Computed values

formula  space group  system  functional  result
NaAgO  I4/mmm  temperature: 300  Boltzmann equation in PET-MAD, on a structure that the potential relaxed and DFT didn't  average lattice thermal conductivity at 300 K from the Boltzmann transport equation with a machine-learned potential 5.29 W m⁻¹ K⁻¹; lattice thermal conductivity along the most conductive direction at 300 K from the Boltzmann transport equation with a machine-learned potential 5.42 W m⁻¹ K⁻¹; smallest eigenvalue of κ_lat (ML potential, phonon BTE, T = 300 K) 5.02 W m⁻¹ K⁻¹; κ_L anisotropy (max/min) at 300 K from the phonon BTE with an ML potential 1.08; Tr(κ_L)/3 of the isotope-pure crystal at 300 K from the phonon Boltzmann equation with an ML interatomic potential 5.32 W m⁻¹ K⁻¹; MLIP-predicted mean relative line width of the phonon modes at 300 K from the Peierls-Boltzmann equation 1.7 %
UCoC₂  P4/nmm  -  r2SCAN meta-GGA  magnetization M 0.00 μ_B/atom
Na₄TeO₅  P1̄  -  r2SCAN meta-GGA  theoretical band gap 2.90 eV
Y₄GaAlSi₆  P6̄m2  -  r2SCAN meta-GGA  theoretical band gap 0.00 eV